Simulation summary

Q: What does PET-MAD-S 1.6 (machine-learned potential) give for Sn2Si2CGe3 (R3m)?
A: The bulk modulus is 73 GPa.